DFT results

At the RPBE level, the C interstitial at the asymmetric Σ75 (3 4̄ 0)/(2 1̄1 10) GB (θ = 52.2°) in CsCl-structured NiAl (site 1 of 108, sorted from most to least stable with an ML potential, 0.81 solute atoms nm⁻²) (remark: not checked against measurements; may depend on the cell's size) shows a segregation energy ΔE_seg from the energetically preferred site in bulk NiAl (negative = attractive) of -1.70 eV.